We ran DFT (r2SCAN) on HfGeSi (space group Fdd2, No. 43) (under 1.5 GPa pressure) and found that its DOS near EF (about ±0.2 eV) is 0.289 states/eV per atom.
When bcc V is calculated with DFT (PBEsol), the DOS near EF (about ±0.2 eV) is 1.714 states/eV per atom, the ⟨vF⟩ is 4.092 10⁵ m/s, the isotropically averaged Drude plasma energy is 8.439 eV and the orientation-averaged ρλ product is 3.357 10⁻¹⁶ Ω m². As measured, it has a plasma energy of 5.29 eV (from infrared Drude fit, optical).
When K2HgAs (space group P63/mmc, No. 194) (+2% equibiaxial strain in (10-10)) is calculated with PBE+D4, the DOS near EF (about ±0.2 eV) is 0.650 states/eV per atom.
When Sr2HfRuO6 (space group P4/mmm, No. 123) (under 5 GPa pressure) is calculated with DFT (PBEsol), the DOS near EF (about ±0.2 eV) is 0.415 states/eV per atom, the spin polarization near the Fermi level is 6.55 % and the largest local spin magnetic moment μ_spin is 0.166 μB.
When Ag3AuCu2Sn2 (space group Amm2, No. 38) ((001)-plane biaxial strain: -2.25%, cell clamped out of plane) is calculated with rSCAN, the DOS near EF (about ±0.2 eV) is 0.246 states/eV per atom and the mean biaxial stress (tension positive) is -5.428 GPa.
When PbGe2 (space group P-3m1, No. 164) is calculated with DFT (LDA), the DOS near EF (about ±0.2 eV) is 0.103 states/eV per atom, the G_Hill is 31.34 GPa, the isotropic Young's modulus in the Voigt–Reuss–Hill (VRH) scheme is 78.51 GPa, the C11 is 98.46 GPa, the C12 is 31.42 GPa and the C13 is 27.32 GPa.
We ran DFT (PBE) on TaCrMoC3 (space group P3m1, No. 156) and found that its DOS near EF (about ±0.2 eV) is 0.462 states/eV per atom, its spin polarization near the Fermi level is -0.10 % and its largest local spin magnetic moment μ_spin is 1.806 μB.
When MgCuPCl (space group Pmm2, No. 25) (uniaxial strain ε = +0.75% along [100]) is calculated with DFT (PBEsol), the DOS near EF (about ±0.2 eV) is 0.265 states/eV per atom and the ⟨vF⟩ is 4.680 10⁵ m/s.